SrYMgTaO6 (Pc) by r2SCAN+U, scaled to measurement -> energy of Mn²⁺'s emission from r2SCAN+U 1.70 eV
CaB2O4(I) by r2SCAN+U, scaled to measurement -> energy of Mn²⁺'s emission from r2SCAN+U 2.33 eV
CaLaScHfO6 (P21) by r2SCAN+U, scaled to measurement -> energy of Mn²⁺'s emission from r2SCAN+U 2.06 eV
Zn4Ta2O9 (P-3c1), ion: Mn2+ by r2SCAN+U, scaled to measurement -> energy of Mn²⁺'s emission from r2SCAN+U 1.69 eV
MgSO3 (R-3) by r2SCAN+U, scaled to measurement -> energy of Mn²⁺'s emission from r2SCAN+U 1.88 eV
Sr4Zn2TaSbO10F2 (Cm), ion: Mn2+ by r2SCAN+U, scaled to measurement -> energy of Mn²⁺'s emission from r2SCAN+U 1.86 eV
Ca4Be3(SeO4)F12 (P-4) by r2SCAN+U, scaled to measurement -> energy of Mn²⁺'s emission from r2SCAN+U 2.59 eV
MgBe2F6 (C2) by r2SCAN+U, scaled to measurement -> energy of Mn²⁺'s emission from r2SCAN+U 2.45 eV
CaSiF6 (P63/m) by r2SCAN+U, scaled to measurement -> energy of Mn²⁺'s emission from r2SCAN+U 2.45 eV
SrTa2O6 (P-31m), ion: Mn2+, site: Sr by r2SCAN+U, scaled to measurement -> energy of Mn²⁺'s emission from r2SCAN+U 2.57 eV
Zn5SbO7F (Cm) by r2SCAN+U, scaled to measurement -> energy of Mn²⁺'s emission from r2SCAN+U 2.53 eV
CaZr(AsO4)(PO4) (I-4m2) by r2SCAN+U, scaled to measurement -> energy of Mn²⁺'s emission from r2SCAN+U 2.54 eV
Ca2Mg2ThGe3O12 (I41/acd) by r2SCAN+U, scaled to measurement -> energy of Mn²⁺'s emission from r2SCAN+U 1.74 eV
Tl2Zn3F8 (C2/m) by r2SCAN+U, scaled to measurement -> energy of Mn²⁺'s emission from r2SCAN+U 2.01 eV
Sr3In2Ge3O12 (Ia-3d) by r2SCAN+U, scaled to measurement -> energy of Mn²⁺'s emission from r2SCAN+U 2.18 eV
MgCd4S5 (I-4) by r2SCAN+U, scaled to measurement -> energy of Mn²⁺'s emission from r2SCAN+U 2.23 eV
perovskite KMgF3 (Pm-3m) by r2SCAN+U, scaled to measurement -> energy of Mn²⁺'s emission from r2SCAN+U 2.03 eV
Sr2TaAs3O12 (P-31m) by r2SCAN+U, scaled to measurement -> energy of Mn²⁺'s emission from r2SCAN+U 2.54 eV
NiAs-type MgS (P63/mmc) by r2SCAN+U, scaled to measurement -> energy of Mn²⁺'s emission from r2SCAN+U 1.78 eV
Ca3HfSi2O9 (P21/c) by r2SCAN+U, scaled to measurement -> energy of Mn²⁺'s emission from r2SCAN+U 2.10 eV
Mg13Zn7Sb4O28F4 (I-42m), ion: Mn2+, site: Mg by r2SCAN+U, scaled to measurement -> energy of Mn²⁺'s emission from r2SCAN+U 2.66 eV
pyrochlore Cd2Ta2O7 by r2SCAN+U, scaled to measurement -> energy of Mn²⁺'s emission from r2SCAN+U 2.35 eV
ZnBeSe2 (I-42d) by r2SCAN+U, scaled to measurement -> energy of Mn²⁺'s emission from r2SCAN+U 2.11 eV
ZnBeF4 (I41/amd) by r2SCAN+U, scaled to measurement -> energy of Mn²⁺'s emission from r2SCAN+U 2.38 eV
Y3Mg2AlSi2O12 garnet (I41/acd) by r2SCAN+U, scaled to measurement -> energy of Mn²⁺'s emission from r2SCAN+U 1.72 eV
RbMgBO3 (P213) by r2SCAN+U, scaled to measurement -> energy of Mn²⁺'s emission from r2SCAN+U 1.98 eV
CsMgTeBr (P-42m) by r2SCAN+U, scaled to measurement -> energy of Mn²⁺'s emission from r2SCAN+U 2.34 eV
MgBe2(PO4)2 (C2/c) by r2SCAN+U, scaled to measurement -> energy of Mn²⁺'s emission from r2SCAN+U 2.34 eV
Na7Mg8Au7HfSn3Sb2O28 (P1) by r2SCAN+U, scaled to measurement -> energy of Mn²⁺'s emission from r2SCAN+U 1.68 eV
CaTh(PO4)2 (P21), ion: Mn2+, site: Ca by r2SCAN+U, scaled to measurement -> energy of Mn²⁺'s emission from r2SCAN+U 2.22 eV
orthorhombic CaHfO3 (Pnma), ion: Mn2+ by r2SCAN+U, scaled to measurement -> energy of Mn²⁺'s emission from r2SCAN+U 2.02 eV
Ca(BF4)2 (Pnma) by r2SCAN+U, scaled to measurement -> energy of Mn²⁺'s emission from r2SCAN+U 2.50 eV